Calculated properties

rocksalt ScP (space group Fm-3m) was studied in DFT-r2SCAN, where its density of states within about 0.2 eV of the Fermi level equals 0.104 states/eV per atom, its Drude plasma energy (mean over directions) equals 2.685 eV and its resistivity times mean free path, ρλ (mean over directions) equals 49.52 10⁻¹⁶ Ω m².